Calculated properties

| formula | symmetry | system | theory | remark | segregation energy at the site closest to the fault plane (negative = bound) [eV] |
|---|---|---|---|---|---|
| Mo | Im-3m | Bi on Mo's site at the top of the slip by 1/2[11-1] on (112) | r²SCAN | not checked against measurements | -1.300 |